DFT results

formula & symmetry & system & functional & remark & result & lab value \\
\hline
orthorhombic AsTaO4 & Cmc21, orthorhombic & - & r2SCAN+D3(BJ)-ATM & - & mean electronic relative permittivity 5.112; long-wavelength refractive index (mean over directions) 2.261 & - \\
KNbO3 & Amm2 & - & r2SCAN+D3(BJ) & - & mean electronic relative permittivity 4.979; long-wavelength refractive index (mean over directions) 2.231 & electronic permittivity 4.69, refractive index 2.3 \\
antiperovskite Mg3NSb & - & pressurized to 15 GPa & PBEsol & doubtful & mean electronic relative permittivity 15.82; long-wavelength refractive index (mean over directions) 3.977 & - \\
orthorhombic KTlInBr3 & Imm2, orthorhombic & - & r2SCAN & - & mean electronic relative permittivity 4.043; long-wavelength refractive index (mean over directions) 2.011 & - \\
tetragonal KNaLiAsS4 & I-4, tetragonal & - & PBEsol & - & mean electronic relative permittivity 4.416; long-wavelength refractive index (mean over directions) 2.101 & - \\
monoclinic Cu2SiS3 & Cc & +3% biaxial strain in the (001) plane, other dimensions held & PBEsol & doubtful & mean electronic relative permittivity 9.388; long-wavelength refractive index (mean over directions) 3.064 & - \\
orthorhombic BeZn4Se4Te & Imm2, orthorhombic & - & PBEsol & doubtful & mean electronic relative permittivity 7.533; long-wavelength refractive index (mean over directions) 2.745 & - \\
orthorhombic SrInGaSe4 & I222, orthorhombic & - & r2SCAN & - & mean electronic relative permittivity 5.885; long-wavelength refractive index (mean over directions) 2.426 & - \\
CaZrGe2O7 & C2 & - & r2SCAN+D3(BJ)-ATM & - & mean electronic relative permittivity 3.417; long-wavelength refractive index (mean over directions) 1.849 & - \\
BeAl2Te4 & I-4 & - & PBEsol & - & mean electronic relative permittivity 8.427; long-wavelength refractive index (mean over directions) 2.903; birefringence (extraordinary less ordinary index) -0.012 & - \\
orthorhombic LiNaNb2O6 & Pmm2, orthorhombic & - & SG4 & - & mean electronic relative permittivity 4.891; long-wavelength refractive index (mean over directions) 2.212 & - \\
orthorhombic K2NaH2F & Cmcm, orthorhombic & - & r2SCAN+D4 & - & mean electronic relative permittivity 2.431; long-wavelength refractive index (mean over directions) 1.559 & - \\